DFT results

- a-InGaZnO4 (cooling rate 270 K/ps), Zn atom (bonded to 4 O; 3.28 Å from the defect) at an O vacancy (charge +2; the missing O was bonded to 1 In, 1 Ga and 1 Zn; nearest metals In at 2.6 Å, Zn at 2.7 Å, Zn at 2.8 Å, Ga at 2.9 Å and In at 3.1 Å): r2SCAN meta-GGA (remark: not checked against measurements; a learned potential made the glass; includes a lasting rearrangement of the glass; without the cell's charged background, about 0.2 eV higher per unit of positive charge; with the core hole its sign may differ) initial-state Zn 1s core-level binding energy shift relative to the Zn average in the defect-free film 0.28 eV, initial-state ΔBE(Zn 1s) vs. the same atom without the defect 0.21 eV